First-principles data

compound	symmetry	method	result
Ba4Pd3	I-43d, No. 220	r2SCAN	avg. Bader charge (Ba) 1.11 e; avg. Bader charge (Pd) -1.48 e
Ba5In4Te4Se7	Imm2, No. 44	HSE06	computed E_g 1.83 eV
Cs4RuO4	C2/m, No. 12	r2SCAN+rVV10	elastic constant C11 49.1 GPa; elastic constant C12 27.0 GPa; elastic constant C13 20.9 GPa; elastic constant C22 73.7 GPa; elastic constant C23 15.9 GPa; elastic constant C33 56.4 GPa
TiMo5	C2/m, No. 12	r2SCAN	bulk modulus B 244 GPa